Computed values

compound & symmetry & system & functional & result \\
\hline
tetragonal Ag2InGaTe4 & I-4 & V(Ag) center, 2a site (0, 0, 0), most favorable growth conditions for the defect & r²SCAN+rVV10 with HSE06 band edges & E_f(q = 0, EF = E_VBM) 0.49 eV; E_f(q = -1, EF = E_VBM) 0.54 eV \\
PtO2 & P63mc & - & DFT-HSE06 & theoretical monolayer energy gap 3.47 eV \\
hexagonal ScMgAu2Si2 & P-6m2 & (0001)-oriented surface, terminated by Mg over Au & DFT-r2SCAN & workfunction 3.24 eV \\
YSc3O6 & Ia-3 & (110) surface, ending in ScO over O and Sc2O2, from the bulk band edges & DFT-HSE06 & electron affinity χ 1.10 eV \\
fct CoPt & - & (100)-oriented surface, terminated by Co over Pt and, on the other side, terminated by Pt over Co & DFT-r2SCAN & average surface energy 2.12 J m-2; mean direction-averaged surface stress (tensile positive) 0.5 N/m \\
tetragonal germanium(IV) oxide & P4_2/mnm & Cu diffusing interstitially, rutile, 2+ charge state, unpaired electrons: 1 & DFT-HSE06 & migration energy along [0 0 1] 0.38 eV \\
IrV3O9 & C2/c & interstitial H, in the growth that favours it most & r²SCAN with HSE06 band edges & E_f(q = +1, EF = E_VBM) -0.23 eV; E_f(q = 0, EF = E_VBM) 0.59 eV \\
triclinic niobium trisulphide & - & N(S) center, 2i site at (0.04, 0.13, 0.84) & DFT-HSE06 & ε(+/0) − Ev 0.37 eV; Ec − ε(+/0) 0.72 eV; ε(0/-) − Ev 0.85 eV; Ec − ε(0/-) 0.24 eV \\
ZnSc2O4 & Fd-3m & (100) surface, ending in half a plane of Zn over Sc2O4, from the bulk band edges & DFT-r2SCAN & ionization energy 5.93 eV \\
YNi2Si2 & I4/mmm & (101) surface, ending in half a plane of Y over Ni & DFT-r2SCAN & γ_surf 1.97 J m-2 \\
4H-SiC & P63mc & interstitial Ta & DD-RSH-CAM & FWHM at room temperature of the luminescence from hole capture by a centre of charge +1 0.41 eV \\
tetragonal NiFeSe2 & P-4m2 & - & r²SCAN+rVV10 & exfoliation energy per unit area 24.7 meV/Å²; energy of exfoliation 86 meV atom⁻¹; monolayer density of states at the Fermi level 0.72 per eV per atom; monolayer work function 5.15 eV; net moment μ_net of the free-standing layer 0.86 μB per formula unit \\
high-temperature trivanadium pentoxide & - & (10-1)-oriented surface, terminated by half a layer of O over O and V & DFT-r2SCAN & workfunction 4.66 eV \\
monoclinic Sr2Cu2HfS5 & C2/m & (10-1)-oriented surface, terminated by Cu over S, from the bulk band edges & DFT-HSE06 & ionization energy 5.19 eV \\
hexagonal Zr6FeAl2 & P-62m & (11-20)-oriented surface, terminated by Zr over 2 Zr and, on the other side, terminated by 2 Zr over FeAl2 & DFT-r2SCAN & average surface energy 1.70 J m-2; mean direction-averaged surface stress (tensile positive) 1.0 N/m \\
tetragonal Cu2MgGeTe4 & I-42m & (101)-oriented surface, terminated by half a layer of Mg over Te & r²SCAN+rVV10 & average surface stress (fxx + fyy)/2 (positive in tension) -0.2 N/m \\